formula, system, method, remark, "O-vacancy filling reaction energy vs. ½Cl2 (q_empty = 0, q_filled = +1, EF at CBM, favorable below zero) [eV]", "O-vacancy filling reaction energy vs. ½Cl2 (q_empty = +2, q_filled = +1, EF at CBM, favorable below zero) [eV]"
single Cl-for-O substitution in amorphous-phase InGaZnO4, "O site, first coordination shell in the undefected structure: 2 Ga (1.89, 1.89 Å) + 1 In (2.20 Å)", HISS, a learned potential made the glass; not checked against measurements; one site in one model, -1.61, -1.52